First-principles data

GaEt3 adsorbed on a free monolayer of WSe2, molecularly adsorbed at 0.66 per nm² | r²SCAN+rVV10 | shortest nonbonded distance from adsorbate Ga to surface Se: 3.25 Å